Calculated properties

Calculations on atomic I adsorbed on Ir(111) with r2SCAN+rVV10//rev-vdW-DF2 (remark: the same calculation in rev-vdW-DF2 missed its lab check on binding energies) yield a Gibbs adsorption energy within the harmonic approximation at 200 °C and 10 Pa of -2.33 eV, a Gibbs adsorption energy within the harmonic approximation at 300 °C and 10 Pa of -2.12 eV and a Gibbs adsorption energy within the harmonic approximation at 400 °C and 10 Pa of -1.92 eV.

Calculations on WOF2 on W(110) with rev-vdW-DF2 (remark: this method missed its lab check on binding energies) yield a Gibbs adsorption energy within the harmonic approximation at 200 °C and 10 Pa of -3.25 eV, a Gibbs adsorption energy within the harmonic approximation at 300 °C and 10 Pa of -2.97 eV and a Gibbs adsorption energy within the harmonic approximation at 400 °C and 10 Pa of -2.69 eV.

Calculations on Al(N(CH3)2)2F adsorbed on Al/Co-terminated CoAl(110) with optB88-vdW//rev-vdW-DF2 (remark: the same calculation in rev-vdW-DF2 missed its lab check on binding energies) yield a Gibbs adsorption energy within the harmonic approximation at 200 °C and 10 Pa of -1.16 eV, a Gibbs adsorption energy within the harmonic approximation at 300 °C and 10 Pa of -0.84 eV and a Gibbs adsorption energy within the harmonic approximation at 400 °C and 10 Pa of -0.53 eV.

Calculations on RhCl(CO)2 on Rh(111) with rev-vdW-DF2 (remark: this method missed its lab check on binding energies) yield a Gibbs adsorption energy within the harmonic approximation at 200 °C and 10 Pa of -2.17 eV, a Gibbs adsorption energy within the harmonic approximation at 300 °C and 10 Pa of -1.88 eV and a Gibbs adsorption energy within the harmonic approximation at 400 °C and 10 Pa of -1.60 eV.

Calculations on CH2CCH2(ads) on IrSi(011) (b < a < c setting) with outermost Si layer with r2SCAN+rVV10//rev-vdW-DF2 (remark: the same calculation in rev-vdW-DF2 missed its lab check on binding energies) yield a Gibbs adsorption energy within the harmonic approximation at 200 °C and 10 Pa of -0.92 eV, a Gibbs adsorption energy within the harmonic approximation at 300 °C and 10 Pa of -0.64 eV and a Gibbs adsorption energy within the harmonic approximation at 400 °C and 10 Pa of -0.36 eV.

With rev-vdW-DF2, we obtain for Si2Cl6 on the mixed silicon/titanium-terminated Ti5Si3 (0001) surface (remark: this method missed its lab check on binding energies; the program warned about an electronic state; some starts fell apart, so it may be short-lived) a Gibbs adsorption energy within the harmonic approximation at 200 °C and 10 Pa of 0.19 eV, a Gibbs adsorption energy within the harmonic approximation at 300 °C and 10 Pa of 0.46 eV and a Gibbs adsorption energy within the harmonic approximation at 400 °C and 10 Pa of 0.72 eV.

Calculations on CH3 on Cu(111) with rev-vdW-DF2 (remark: this method missed its lab check on binding energies) yield a Gibbs adsorption energy within the harmonic approximation at 200 °C and 10 Pa of -0.43 eV, a Gibbs adsorption energy within the harmonic approximation at 300 °C and 10 Pa of -0.19 eV and a Gibbs adsorption energy within the harmonic approximation at 400 °C and 10 Pa of 0.04 eV.

With RPBE//rev-vdW-DF2, we obtain for an AlBrCl2 adsorbate on γ-phase TiAl(110) with Al termination (remark: the same calculation in rev-vdW-DF2 missed its lab check on binding energies) a Gibbs adsorption energy within the harmonic approximation at 200 °C and 10 Pa of 0.09 eV, a Gibbs adsorption energy within the harmonic approximation at 300 °C and 10 Pa of 0.35 eV and a Gibbs adsorption energy within the harmonic approximation at 400 °C and 10 Pa of 0.61 eV.

With r2SCAN+rVV10//rev-vdW-DF2, we obtain for Al(CH3)Cl2 on the mixed aluminum/iridium-terminated IrAl (110) surface (remark: the same calculation in rev-vdW-DF2 missed its lab check on binding energies) a Gibbs adsorption energy within the harmonic approximation at 200 °C and 10 Pa of -0.82 eV, a Gibbs adsorption energy within the harmonic approximation at 300 °C and 10 Pa of -0.55 eV and a Gibbs adsorption energy within the harmonic approximation at 400 °C and 10 Pa of -0.29 eV.

With RPBE//rev-vdW-DF2, we obtain for Al(C2H5)Cl2 adsorbed on Al/Rh-terminated RhAl(110) (remark: the same calculation in rev-vdW-DF2 missed its lab check on binding energies) a Gibbs adsorption energy within the harmonic approximation at 200 °C and 10 Pa of 0.57 eV, a Gibbs adsorption energy within the harmonic approximation at 300 °C and 10 Pa of 0.84 eV and a Gibbs adsorption energy within the harmonic approximation at 400 °C and 10 Pa of 1.10 eV.

With rev-vdW-DF2, we obtain for SiCl3I adsorbed on the silicon-terminated (021) face of the C49 polymorph of TiSi2 (a axis shortest, b axis longest) (remark: this method missed its lab check on binding energies) a Gibbs adsorption energy within the harmonic approximation at 200 °C and 10 Pa of 0.85 eV, a Gibbs adsorption energy within the harmonic approximation at 300 °C and 10 Pa of 1.10 eV and a Gibbs adsorption energy within the harmonic approximation at 400 °C and 10 Pa of 1.35 eV.

With RPBE//rev-vdW-DF2, we obtain for CH2CHCCH(ads) on the mixed Mo–Si termination of tetragonal MoSi2(110) (remark: the same calculation in rev-vdW-DF2 missed its lab check on binding energies) a Gibbs adsorption energy within the harmonic approximation at 200 °C and 10 Pa of -0.58 eV, a Gibbs adsorption energy within the harmonic approximation at 300 °C and 10 Pa of -0.27 eV and a Gibbs adsorption energy within the harmonic approximation at 400 °C and 10 Pa of 0.05 eV.

With r2SCAN+rVV10//rev-vdW-DF2, we obtain for CH3CH2CH3 adsorbed on Ni/Si-terminated NiSi(111) (remark: the same calculation in rev-vdW-DF2 missed its lab check on binding energies) a Gibbs adsorption energy within the harmonic approximation at 200 °C and 10 Pa of 0.71 eV, a Gibbs adsorption energy within the harmonic approximation at 300 °C and 10 Pa of 0.92 eV and a Gibbs adsorption energy within the harmonic approximation at 400 °C and 10 Pa of 1.12 eV.

With r2SCAN+rVV10//rev-vdW-DF2, we obtain for HI adsorbed on Ru(0001) (remark: the same calculation in rev-vdW-DF2 missed its lab check on binding energies; some starts fell apart, so it may be short-lived) a Gibbs adsorption energy within the harmonic approximation at 200 °C and 10 Pa of 0.15 eV, a Gibbs adsorption energy within the harmonic approximation at 300 °C and 10 Pa of 0.36 eV and a Gibbs adsorption energy within the harmonic approximation at 400 °C and 10 Pa of 0.57 eV.

Calculations on MoOBr2 on Si-terminated Mo3Si(110) with rev-vdW-DF2 (remark: this method missed its lab check on binding energies) yield a Gibbs adsorption energy within the harmonic approximation at 200 °C and 10 Pa of -2.69 eV, a Gibbs adsorption energy within the harmonic approximation at 300 °C and 10 Pa of -2.38 eV and a Gibbs adsorption energy within the harmonic approximation at 400 °C and 10 Pa of -2.08 eV.

Calculations on AlCpCl2 adsorbed on Al-terminated Al3Ti(110) with RPBE//rev-vdW-DF2 (remark: the same calculation in rev-vdW-DF2 missed its lab check on binding energies) yield a Gibbs adsorption energy within the harmonic approximation at 200 °C and 10 Pa of 0.47 eV, a Gibbs adsorption energy within the harmonic approximation at 300 °C and 10 Pa of 0.74 eV and a Gibbs adsorption energy within the harmonic approximation at 400 °C and 10 Pa of 1.01 eV.